Simulation summary

* amorphous In-Zn oxide (In:Zn = 1:3), Zn atom (neighbours O at 1.91, 2.00, 2.07 and 2.41 Å; H at 1.65 Å; nearest metal Zn at 2.86 Å; 1.65 Å from the defect) at an O vacancy holding one H (charge -1; as H on metal; the missing O was bonded to 4 Zn; nearest metals Zn at 1.3 Å, Zn at 1.7 Å, Zn at 1.7 Å, Zn at 2.8 Å and In at 3.3 Å): HSE06 ΔSCF on r²SCAN geometries (remark: not checked against measurements; a learned potential made the glass; it may ionize in a larger cell; metals trap two of the electrons, and in HSE06 such forms are almost never as stable as charge +1; includes a lasting rearrangement of the glass; without the cell's charged background, about 0.2 eV higher per unit of positive charge) core-level Zn 2p binding-energy shift (relative to its element's mean in the defect-free film) -0.30 eV
* amorphous InGaZnO4 with a low mass density of 5.24 g cm⁻³, Zn atom (neighbours O at 1.89, 1.95, 1.95 and 2.27 Å; nearest metal Ga at 2.85 Å), defect-free, melt-quenched sample 7: r²SCAN ΔSCF (remark: not checked against measurements; a learned potential made the glass) core-level Zn 2p binding-energy shift (relative to its element's mean in the defect-free film) 0.65 eV
* ZnO, Mg-vacancy pair (MgZn–VZn), charge -2, atom: Zn with 4 O at 1.88 to 2.05 Å, 3.2 Å from the defect: PBEsol ΔSCF on r²SCAN geometries (remark: such values missed their lab check, which had only other elements) core-level Zn 2p binding-energy shift (relative to the perfect crystal) -0.94 eV
* amorphous mixed oxide of indium, gallium and zinc in the atomic proportions 1:3:2, Zn atom (with a share of the trapped electrons; neighbours O at 1.98, 1.99 and 2.02 Å; nearest metal Ga at 2.36 Å; 4.23 Å from the defect) at an O vacancy holding one H (charge -1; as H on metal; the missing O was bonded to 2 In, 1 Ga and 1 Zn; nearest metals Ga at 1.8 Å, In at 1.9 Å, Zn at 2.6 Å, In at 3.0 Å and Ga at 3.6 Å): HSE06 ΔSCF on r²SCAN geometries (remark: not checked against measurements; a learned potential made the glass; it may ionize in a larger cell; metals trap two of the electrons, and in HSE06 such forms are almost never as stable as charge +1; without the cell's charged background, about 0.2 eV higher per unit of positive charge) core-level Zn 2p binding-energy shift (relative to its element's mean in the defect-free film) -0.98 eV
* amorphous mixed oxide of indium, gallium and zinc in the atomic proportions 3:1:2, Zn atom (neighbours O at 1.87, 1.92, 2.00 and 2.02 Å; nearest metal Zn at 2.86 Å; 2.52 Å from the defect) at interstitial H (charge +1; as a hydroxyl; nearest metals Zn at 2.5 Å, In at 2.5 Å, Zn at 2.7 Å, In at 2.8 Å and Ga at 3.5 Å): r²SCAN ΔSCF (remark: not checked against measurements; a learned potential made the glass; includes a lasting rearrangement of the glass; without the cell's charged background, about 0.2 eV higher per unit of positive charge) core-level Zn 2p binding-energy shift (relative to its element's mean in the defect-free film) 0.46 eV
* amorphous mixed oxide of indium, gallium and zinc in the atomic proportions 1:1:4, Zn atom (with a share of the trapped electrons; neighbours O at 1.99, 1.99 and 2.01 Å; nearest metal Zn at 2.64 Å; 1.71 Å from the defect) at an O vacancy (charge 0; the missing O was bonded to 4 Zn; nearest metals Zn at 1.7 Å, Zn at 1.8 Å, Zn at 2.0 Å, Zn at 2.1 Å and Zn at 2.8 Å): HSE06 ΔSCF on r²SCAN geometries (remark: not checked against measurements; a learned potential made the glass) core-level Zn 2p binding-energy shift (relative to its element's mean in the defect-free film) -0.11 eV
* amorphous HfO2 on amorphous InGaZn4O7, Zn atom (bonded to 4 O at 1.93 to 2.13 Å; 6.9 Å into the amorphous InGaZn4O7 from the interface) in a stack: r²SCAN ΔSCF on HSE06 geometries (remark: atoms' shifts narrowly missed their lab check; one small model of the interface) core-level Zn 2p binding-energy shift (relative to the mean line inside the amorphous InGaZn4O7) -0.16 eV
* amorphous SiO2 on amorphous InGaZnO4, Zn atom (bonded to 4 O at 1.92 to 2.00 Å; 2.4 Å from the defect's centre; 0.4 Å into the amorphous InGaZnO4 from the interface) at an O vacancy with added 2 H (charge +2; 1.0 Å into the amorphous SiO2 from the interface) in a stack: r²SCAN ΔSCF on HSE06 geometries (remark: atoms' shifts narrowly missed their lab check; one small model of the interface; includes a wider rearrangement of the stack) core-level Zn 2p binding-energy shift (relative to the mean line inside the amorphous InGaZnO4 without the defect) 0.58 eV
* tetragonal rutile SnO2, Nb-Zn pair (NbSn–ZnSn), charge -1, atom: Zn with 6 O at 2.04 to 2.32 Å, part of the defect: r²SCAN ΔSCF (remark: such values missed their lab check, which had only other elements) core-level Zn 2p binding-energy shift (relative to Zn on Sn's site at charge -2) 0.95 eV, initial-state part of the Zn 2p shift (relative to Zn on Sn's site at charge -2) 0.98 eV, final-state (screening) part of the Zn 2p shift (relative to Zn on Sn's site at charge -2) -0.03 eV
* amorphous In-Zn-O with In:Zn = 1:1, Zn atom (neighbours O at 1.93, 1.95 and 2.06 Å; H at 1.71 Å; nearest metal Zn at 2.97 Å; 1.71 Å from the defect) at an O vacancy holding one H (charge -1; as H on metal; the missing O was bonded to 1 In and 3 Zn; nearest metals Zn at 1.8 Å, Zn at 2.1 Å, In at 2.2 Å, Zn at 2.4 Å and Zn at 3.3 Å): HSE06 ΔSCF on r²SCAN geometries (remark: not checked against measurements; a learned potential made the glass; it may ionize in a larger cell; metals trap two of the electrons, and in HSE06 such forms are almost never as stable as charge +1; without the cell's charged background, about 0.2 eV higher per unit of positive charge) core-level Zn 2p binding-energy shift (relative to its element's mean in the defect-free film) 0.28 eV
* amorphous mixed oxide of indium, gallium and zinc in the atomic proportions 1:3:6, Zn atom (neighbours O at 1.90, 1.90, 2.04 and 2.19 Å; nearest metal Ga at 2.82 Å; 2.99 Å from the defect) at interstitial H (charge +1; as a hydroxyl; nearest metals Zn at 2.5 Å, Zn at 2.5 Å, In at 2.7 Å, Ga at 2.9 Å and Zn at 3.0 Å): LAK ΔSCF on r²SCAN geometries (remark: not checked against measurements; a learned potential made the glass; the structure isn't a minimum in HSE06; without the cell's charged background, about 0.2 eV higher per unit of positive charge) core-level Zn 2p binding-energy shift (relative to its element's mean in the defect-free film) 0.30 eV
* amorphous InGaZnO4 capped with amorphous Al2O3, Zn atom (bonded to 3 O at 1.89 to 2.07 Å and 1 F at 2.09 Å; bonded to the added F; 1.8 Å into the amorphous InGaZnO4 from the interface) at an O vacancy with added F (charge +1; 2.3 Å into the amorphous InGaZnO4 from the interface) in a stack: PBEsol ΔSCF on HSE06 geometries (remark: atoms' shifts narrowly missed their lab check; one small model of the interface) core-level Zn 2p binding-energy shift (relative to the same atom without the defect) 0.56 eV, initial-state part of the Zn 2p shift (relative to the same atom without the defect) 0.44 eV, final-state (screening) part of the Zn 2p shift (relative to the same atom without the defect) 0.12 eV
* amorphous mixed oxide of indium, gallium and zinc in the atomic proportions 2:2:1, Zn atom (neighbours O at 1.96, 2.01, 2.02, 2.15 and 2.23 Å; nearest metal Ga at 2.89 Å), defect-free, melt-quenched sample 3: HSE06 ΔSCF on r²SCAN geometries (remark: not checked against measurements; a learned potential made the glass) core-level Zn 2p binding-energy shift (relative to its element's mean in the defect-free film) -0.02 eV
* amorphous mixed oxide of indium, gallium and zinc in the atomic proportions 2:1:2, Zn atom (neighbours O at 1.99, 2.03, 2.06, 2.12 and 2.18 Å; nearest metal Ga at 2.90 Å), defect-free, melt-quenched sample 1: HSE06 ΔSCF on r²SCAN geometries (remark: not checked against measurements; a learned potential made the glass) core-level Zn 2p binding-energy shift (relative to its element's mean in the defect-free film) -0.22 eV
* amorphous mixed oxide of indium, gallium and zinc in the atomic proportions 5:1:6, Zn atom (with a share of the trapped electrons; neighbours O at 1.93, 2.03 and 2.08 Å; nearest metal In at 2.59 Å; 4.19 Å from the defect) at interstitial H (charge -1; as a hydroxyl; nearest metals In at 2.6 Å, Zn at 2.6 Å, In at 2.7 Å, Zn at 2.7 Å and In at 2.8 Å): HSE06 ΔSCF on r²SCAN geometries (remark: not checked against measurements; a learned potential made the glass; the structure isn't a minimum in HSE06; it may ionize in a larger cell; metals trap two of the electrons, and in HSE06 such forms are almost never as stable as charge +1; without the cell's charged background, about 0.2 eV higher per unit of positive charge) core-level Zn 2p binding-energy shift (relative to its element's mean in the defect-free film) 0.08 eV
* amorphous Ga-Zn-O with Ga:Zn = 1:2, Zn atom (neighbours O at 1.87, 1.93, 2.04 and 2.14 Å; nearest metal Ga at 2.83 Å; 2.54 Å from the defect) at an O vacancy (charge +2; the missing O was bonded to 1 Ga and 2 Zn; nearest metals Zn at 2.1 Å, Ga at 2.5 Å, Zn at 2.5 Å, Ga at 2.6 Å and Ga at 3.7 Å): HSE06 ΔSCF on r²SCAN geometries (remark: not checked against measurements; a learned potential made the glass; without the cell's charged background, about 0.2 eV higher per unit of positive charge) core-level Zn 2p binding-energy shift (relative to its element's mean in the defect-free film) 0.56 eV
* diamond cubic Si [Fd-3m], Zn on Si's site next to interstitial F, charge -1, atom: Zn with 1 F at 2.06 Å and 3 Si at 2.31 to 2.33 Å, part of the defect: HSE06 ΔSCF on r²SCAN geometries (remark: such values missed their lab check, which had only other elements; one k-point can split like atoms by about 0.3 eV) core-level Zn 2p binding-energy shift (relative to Zn on Si's site at charge -2) 0.59 eV
* amorphous In-Ga-Zn oxide (In:Ga:Zn = 1:1:2), nearest metal to an H on metal at an O vacancy holding two H (charge +2): r²SCAN ΔSCF (remark: not checked against measurements; a learned potential made the glass; without the cell's charged background, about 0.2 eV higher per unit of positive charge; some sites include a lasting rearrangement of the glass) core-level Zn 2p binding-energy shift (relative to its element's mean in the defect-free film, mean over 4 sites where that is Zn) 0.38 eV, core-level Zn 2p binding-energy shift (relative to its element's mean in the defect-free film, lowest of 4 sites where that is Zn) 0.01 eV, core-level Zn 2p binding-energy shift (relative to its element's mean in the defect-free film, highest of 4 sites where that is Zn) 0.59 eV
* amorphous Ga-Zn-O with Ga:Zn = 1:1, random atom, in the absence of defects: r²SCAN ΔSCF (remark: not checked against measurements; a learned potential made the glass) core-level Zn 2p binding-energy shift (relative to its element's mean in the defect-free film, lowest of 4 sites) -0.53 eV, core-level Zn 2p binding-energy shift (relative to its element's mean in the defect-free film, highest of 4 sites) 0.32 eV, scatter (1σ) of the core-level Zn 2p binding-energy shift (over 4 sites) 0.37 eV
* amorphous Ga-Zn-O with Ga:Zn = 1:5, Zn atom (with a share of the trapped electrons; neighbours O at 1.96 and 2.07 Å; nearest metal Zn at 2.41 Å; 3.46 Å from the defect) at interstitial H (charge -1; as a hydroxyl; nearest metals Zn at 2.5 Å, Zn at 2.5 Å, Zn at 2.6 Å, Zn at 2.6 Å and Zn at 3.1 Å): HSE06 ΔSCF on r²SCAN geometries (remark: not checked against measurements; a learned potential made the glass; metals trap two of the electrons, and in HSE06 such forms are almost never as stable as charge +1; includes a lasting rearrangement of the glass; without the cell's charged background, about 0.2 eV higher per unit of positive charge) core-level Zn 2p binding-energy shift (relative to its element's mean in the defect-free film) 0.14 eV
* amorphous In-Zn-O with In:Zn = 1:5, Zn atom (with a share of the trapped electrons; neighbours O at 1.96, 2.01 and 2.06 Å; nearest metal Zn at 2.48 Å; 3.6 Å from the defect) at interstitial H (charge -1; as a hydroxyl; nearest metals Zn at 2.4 Å, Zn at 2.5 Å, In at 2.6 Å, Zn at 2.7 Å and In at 2.9 Å): r²SCAN ΔSCF (remark: not checked against measurements; a learned potential made the glass; it may ionize in a larger cell; metals trap two of the electrons, and in HSE06 such forms are almost never as stable as charge +1; without the cell's charged background, about 0.2 eV higher per unit of positive charge) core-level Zn 2p binding-energy shift (relative to its element's mean in the defect-free film) -0.25 eV
* amorphous mixed oxide of indium, gallium and zinc in the atomic proportions 2:1:1, Zn atom (neighbours O at 1.92, 1.96, 1.99 and 2.20 Å; H at 1.69 Å; nearest metal Zn at 2.73 Å; 1.69 Å from the defect) at interstitial H (charge -1; as H on metal; nearest metals Zn at 1.7 Å, In at 1.9 Å, In at 2.6 Å, Zn at 2.7 Å and In at 3.0 Å): r²SCAN ΔSCF (remark: not checked against measurements; a learned potential made the glass; usually not the lowest form at this charge; without the cell's charged background, about 0.2 eV higher per unit of positive charge) core-level Zn 2p binding-energy shift (relative to its element's mean in the defect-free film) -0.19 eV
* amorphous mixed oxide of indium, gallium and zinc in the atomic proportions 5:1:3, Zn atom (neighbours O at 1.91, 1.98, 1.98 and 1.99 Å; nearest metal In at 2.86 Å), defect-free, melt-quenched sample 1: r²SCAN ΔSCF (remark: not checked against measurements; a learned potential made the glass) core-level Zn 2p binding-energy shift (relative to its element's mean in the defect-free film) -0.39 eV
* amorphous In-Zn-O with In:Zn = 2:1, Zn atom (neighbours O at 1.91, 1.92 and 2.02 Å; H at 1.74 Å; nearest metal In at 3.12 Å; 1.74 Å from the defect) at an O vacancy holding one H (charge -1; as H on metal; the missing O was bonded to 3 In and 1 Zn; nearest metals Zn at 1.8 Å, In at 1.8 Å, In at 2.2 Å, Zn at 2.9 Å and In at 3.2 Å): HSE06 ΔSCF on r²SCAN geometries (remark: not checked against measurements; a learned potential made the glass; it may ionize in a larger cell; metals trap two of the electrons, and in HSE06 such forms are almost never as stable as charge +1; without the cell's charged background, about 0.2 eV higher per unit of positive charge) core-level Zn 2p binding-energy shift (relative to its element's mean in the defect-free film) 0.27 eV